Simulation summary

tetragonal TaSiAs (P4/nmm) | DFT (r2SCAN) | density: 9.78 g/cm³ | energy above competing phases: -50 meV/atom | cohesive energy: 5.68 eV/atom | states at Fermi level: 0.24 per eV per atom
monoclinic Cs3BiO (Cm) | r2SCAN+rVV10 | density: 5.21 g/cm³ | energy above competing phases: 10 meV/atom | cohesive energy: 2.54 eV/atom
hexagonal molybdenum ditelluride (P-62c) | r2SCAN+D4 | density: 7.15 g/cm³ | energy above competing phases: 17 meV/atom; vs experiment: MoTe2 (hexagonal, P63/mmc): density 7.78 g/cm³ (powder, theoretical density from lattice constants)
Cu2SeS (P3m1) | DFT (r2SCAN) | density: 5.45 g/cm³ | cohesive energy: 3.54 eV/atom | states at Fermi level: 0.309 per eV per atom
cubic Ac2Sn2O7 (Fd-3m) | DFT (r2SCAN) | density: 8.18 g/cm³ | energy above competing phases: -105 meV/atom | cohesive energy: 5.80 eV/atom
monoclinic Cd(NH3)F2 (Cm) | r2SCAN+D4 | density: 3.97 g/cm³
cubic Cs3GdF6 (Ia-3) | r2SCAN+rVV10 | density: 4.35 g/cm³ | energy above competing phases: 62 meV/atom | cohesive energy: 4.70 eV/atom
CsRb3Cd4Cl12 (Im-3) | r2SCAN+rVV10 | density: 3.80 g/cm³ | energy above competing phases: 13 meV/atom | cohesive energy: 3.02 eV/atom
trigonal Na2Co3Fe3Se6 (P3) | DFT (r2SCAN) | density: 5.33 g/cm³ | energy above competing phases: 86 meV/atom | cohesive energy: 3.75 eV/atom
RbHf2B6 (Pbcm) | DFT (r2SCAN) | density: 5.83 g/cm³ | cohesive energy: 6.16 eV/atom | states at Fermi level: 0.233 per eV per atom
rhombohedral Co3IrSb4S4 (R3) | DFT (r2SCAN) | density: 7.96 g/cm³ | energy above competing phases: 52 meV/atom | cohesive energy: 4.01 eV/atom
orthorhombic KEuSi (Cmcm) | r2SCAN+rVV10 | density: 3.19 g/cm³ | energy above competing phases: 145 meV/atom | cohesive energy: 3.04 eV/atom | states at Fermi level: 0.72 per eV per atom
Li2Ir (P-3m1) | DFT (r2SCAN) | density: 7.88 g/cm³ | energy above competing phases: 107 meV/atom | cohesive energy: 3.58 eV/atom | states at Fermi level: 0.54 per eV per atom
trigonal LaZn3As3 (P-3m1) | DFT (r2SCAN) | density: 5.93 g/cm³ | energy above competing phases: 40 meV/atom | cohesive energy: 3.11 eV/atom | states at Fermi level: 0.17 per eV per atom
monoclinic MgNb8Ge4C6 (P2/m) | DFT (r2SCAN) | density: 6.74 g/cm³ | cohesive energy: 6.50 eV/atom | states at Fermi level: 0.364 per eV per atom
orthorhombic MoReB (Fmmm) | DFT (r2SCAN) | density: 13.77 g/cm³ | energy above competing phases: 53 meV/atom | cohesive energy: 6.76 eV/atom | states at Fermi level: 0.56 per eV per atom